Simulation summary

## single gold adatom on copper (110) subjected to 1.5% in-plane biaxial compression
transition-state theory on RPBE with r2SCAN+rVV10's prefactor results
remark: not checked against measurements; the prefactor is assumed, and may be tenfold off
rate per path of exchange with a surface atom (25 °C): 1.8e+07 s⁻¹
rate per path of exchange with a surface atom (100 °C): 1.8e+08 s⁻¹
rate per path of exchange with a surface atom (250 °C): 2.4e+09 s⁻¹
rate per path of exchange with a surface atom (400 °C): 1e+10 s⁻¹